Calculated properties

Formula & Case & Method & Remark & Result \\
\hline
vacant O site near the boundary between non-crystalline Al$_{2}$O$_{3}$ and non-crystalline SiO$_{2}$ & d$_{int}$ = 2.6 Å (in a-Al$_{2}$O$_{3}$, from interface #1) & TASK & one site in one model; the same calculation in HSE06 missed its lab check & (+1/0) charge transition level above the a-Al$_{2}$O$_{3}$ VBM 3.44 eV; (0/-2) charge transition level above the a-Al$_{2}$O$_{3}$ VBM 5.00 eV \\
interstitial H close to the interface of Al$_{2}$O$_{3}$ on the In-terminated (001) surface of InP & 4.4 Å into the amorphous Al2O3 from interface 1, the upper cation-terminated (001) face of InP against Al2O3, bonded to 1 O at charge +1, bonded to 2 Al at charge -1 & HSE06 & one site in one model; one charge is only metastable; its depth differs with its charge; this method missed its lab check & (+1/-1) charge transition level above the a-Al$_{2}$O$_{3}$ VBM 4.03 eV; E$_{c}$ − E(+1/-1), amorphous Al$_{2}$O$_{3}$ 1.41 eV \\
interstitial O near the interface of amorphous Al2O3 on bixbyite In2O3(001) & 0.4 Å into the amorphous Al2O3 from interface 2, bonded to 2 Al + 1 In at charge +2, bonded to 4 Al at charge -2 & HSE06 & one site in one model; a metastable level; the defect moves or rebonds away from this site; its depth differs with its charge; this method missed its lab check & (-1/-2) charge transition level above the a-Al$_{2}$O$_{3}$ VBM 1.94 eV; E$_{c}$ − E(-1/-2), amorphous Al$_{2}$O$_{3}$ 3.50 eV \\
Al-vacancy defect near the interface between Al$_{2}$O$_{3}$ and Al$_{0.25}$Ga$_{0.75}$N(0001) & 0.8 Å inside Al$_{0.25}$Ga$_{0.75}$N from its Ga-polar (0001) interface with Al$_{2}$O$_{3}$ (interface 1), bonded to 3 N and 1 O & HSE06 & one site in one model; includes a wider rearrangement of the stack; not converged with the cell's size; this method missed its lab check & (+1/-1) charge transition level above the a-Al$_{2}$O$_{3}$ VBM 2.07 eV; E$_{c}$ − E(+1/-1), amorphous Al$_{2}$O$_{3}$ 3.37 eV \\